Computed values

[DFT (LDA)] Ta2CSeTe, sheet, two layers, parallel, Te over Ta: density of states within about 0.2 eV of the Fermi level = 0.156 states/eV per atom, binding energy of the two layers = 0.283 J/m²
[rev-vdW-DF2] InSb2Te4, 2D form, parallel bilayer, Te-on-Sb stacking (remark: doubtful): density of states within about 0.2 eV of the Fermi level = 0.488 states/eV per atom
[DFT (r2SCAN)] Ni2AsSe2, 2D form, double layer, interlayer rotation 180°, Se–Se eclipsed across the interface: density of states within about 0.2 eV of the Fermi level = 0.470 states/eV per atom
[rVV10] MnSeTe, 2D form, parallel bilayer, Se-on-Te stacking: density of states within about 0.2 eV of the Fermi level = 0.600 states/eV per atom, spin polarisation near the Fermi level = 8.65 %, largest spin moment on one atom = 2.975 μB, binding energy of the two layers = 0.316 J/m²